Calculated properties

With r2SCAN+rVV10, we obtain for amorphous Si35In12Te53 (remark: a learned potential made the glass) a dens. of 4.561 g cm⁻³, an elastic modulus of 24.0 GPa, a mean coordination number of 2.95, a mean nearest-neighbour bond distance of 2.589 Å and a formation energy of -0.0493 eV per atom.